Computed values

| crystal | space group | case | functional | remark | highest optical phonon frequency at Γ [cm^-1] |
|---|---|---|---|---|---|
| cubic IrMgIn₃ | Pm-3m, no. 221 | - | DFT (PBEsol) | without LO-TO splitting | 244 |
| monoclinic Hg₂Zn₂S₃Te | Cm, no. 8 | - | SevenNet-l3i5 (machine-learned potential) | without LO-TO splitting | 289 |
| tetragonal Au₂MnGeSe₄ | I-42m, no. 121 | - | PET-OMat-S (machine-learned potential) | without LO-TO splitting | 215 |
| cubic TbPtP | F-43m, no. 216 | - | PET-OMat-S (machine-learned potential) | without LO-TO splitting | 185 |
| hexagonal Sc₂V₃Fe | P6₃/mmc, no. 194 | - | DFT (PBEsol) | without LO-TO splitting | 297 |
| cubic TiCo₄Pt | F-43m, no. 216 | - | r2SCAN+rVV10 | doubtful; without LO-TO splitting | 355 |
| rhombohedral Ga₅N₂PSb₂ | R3m, no. 160 | - | PET-MAD-S 1.6 (machine-learned potential) | without LO-TO splitting | 631 |
| tetragonal PbLaN | P4/nmm, no. 129 | - | optB88-vdW | without LO-TO splitting | 442 |
| Si2H2Cl4 | P21/c | at 2 GPa | rVV10 | without LO-TO splitting | 2253 |
| orthorhombic NaAgO₂ | Pmmm, no. 47 | - | DFT (PBEsol) | without LO-TO splitting | 567 |
| CsInCdCl6 | P312 | - | DFT (PBEsol) | without LO-TO splitting | 262 |
| tetragonal LaCo₂Ga₂ | P4/nmm, no. 129 | - | PET-OMat-S (machine-learned potential) | without LO-TO splitting | 248 |
| triclinic C₇H₇FO₄ | P-1, no. 2 | - | SevenNet-0+D3(BJ) (machine-learned potential) | without LO-TO splitting | 3446 |
| monoclinic C₅H₄N₂Se₂ | P2₁/m, no. 11 | - | rVV10 | without LO-TO splitting | 3150 |
| monoclinic Au₈Zn₂Mg | C2/m, no. 12 | - | PET-MAD-S 1.6 (machine-learned potential) | without LO-TO splitting | 229 |
| tetragonal Mn₂AlIn | P4/mmm, no. 123 | - | hybrid DFT (HSE06) | without LO-TO splitting | 230 |
| tetragonal Y₂ZnSb₄ | P-4m2, no. 115 | - | PET-MAD-S 1.6 (machine-learned potential) | without LO-TO splitting | 185 |
| monoclinic MgSn₂Cl₆ | C2/m, no. 12 | - | rev-vdW-DF2 | without LO-TO splitting | 331 |
| tetragonal Nb₄VRh₅ | P4/mmm, no. 123 | - | PET-OMat-S (machine-learned potential) | without LO-TO splitting | 254 |
| Hg3BiI3 | Pm | - | PET-OMAD-S (machine-learned potential) | without LO-TO splitting | 155 |
| trigonal Ti₂WMoCo₈ | P3m1, no. 156 | - | SevenNet-l3i5 (machine-learned potential) | without LO-TO splitting | 406 |
| Mo2SSe3 | P3m1 | -1.5% biaxial strain in the (0001) plane | PET-OMat-S+D3(BJ) (machine-learned potential) | without LO-TO splitting | 440 |
| C2H8FN4O4P | Cc | - | PET-MAD-S 1.6+D3(BJ) (machine-learned potential) | without LO-TO splitting | 3575 |
| tetragonal IrCoIn₂ | P4/mmm, no. 123 | - | MACE-MPA-0 (machine-learned potential) | without LO-TO splitting | 182 |
| trigonal CoAuPd₄Sn₆ | P-3m1, no. 164 | - | MACE-MPA-0 (machine-learned potential) | without LO-TO splitting | 193 |
| tetragonal Ti₂Si₃ | P-4c2, no. 116 | - | PET-OMat-S (machine-learned potential) | without LO-TO splitting | 417 |
| orthorhombic Zn₇Cu | Fmmm, no. 69 | - | DFT (PBEsol) | without LO-TO splitting | 214 |
| LuNiZn4 | F-43m | - | DFT (PBEsol) | without LO-TO splitting | 316 |
| monoclinic Tl₄CdHgS₄ | P2/m, no. 10 | - | DFT (r2SCAN) | without LO-TO splitting | 369 |
| TiV3In2C2 | P3m1 | - | SevenNet-0 (machine-learned potential) | without LO-TO splitting | 528 |
| tetragonal Cu₃Bi | I4/mmm, no. 139 | - | PET-OMAD-S (machine-learned potential) | without LO-TO splitting | 159 |
| tetragonal MnFe₃Co₃Pt | P4mm, no. 99 | - | DFT (PBEsol) | not the ground state; without LO-TO splitting | 318 |